GGA-PBEsol gives Zn5SeS4 in I-4m2, #119 (temperature: 300) a lattice thermal conductivity along the most conductive direction at room temperature from the Boltzmann transport equation with PBEsol of 19.70 W m⁻¹ K⁻¹, an orientation-averaged κph at room temperature with all elements monoisotopic, from PBEsol Boltzmann transport of 19.21 W m⁻¹ K⁻¹, a proportion of heat-carrying phonon scattering caused by 4-phonon interactions at room temperature (Peierls-Boltzmann equation, DFT-PBEsol) of 17.4 %, a MFP above which phonons contribute half of κL at room temperature from the Boltzmann transport equation with PBEsol of 247.6 nm, a phonon thermal conductivity in the a direction at room temperature from the BTE with PBEsol force constants of 19.70 W m⁻¹ K⁻¹ and a b-axis lattice thermal conductivity κ_lat at room temperature (PBEsol, phonon BTE) of 19.70 W m⁻¹ K⁻¹. r²SCAN predicts that Cd10Au4As in R-3m, #166 has a density of 9.51 g/cm^3, an energy relative to competing phases of 15 meV per atom, an E_coh of 1.99 eV/atom and a N(EF) of 0.34 per eV per atom.